Computed values

We ran HSE06 on chalcopyrite magnesium germanium phosphide (uniaxial [001] strain of +2.4%) and found that its calculated smallest direct gap is 2.307 eV. Experiment gives unstrained MgGeP2 (sphalerite, F-43m) a band gap of 2.0 eV.
When full-Heusler TiRu2Ge (shear strain of +5.4% between the [110] and [001] directions) is calculated with HSE06 (remark: doubtful), the calculated smallest direct gap is 0.634 eV.
We ran HSE06 on Ga2Se3 (space group I41md) (+2.4% biaxial strain in the (001) plane, other dimensions held) and found that its calculated smallest direct gap is 2.646 eV. In experiments on unstrained Ga2Se3 (α, sphalerite, F-43m), the smallest direct gap is 2.1 eV.
When rhombohedral In2Al3As2Sb3 (space group R3m, #160) ((0001) biaxial strain, ε = -4.5%) is calculated with r2SCAN+D4, the calculated smallest direct gap is 0.648 eV.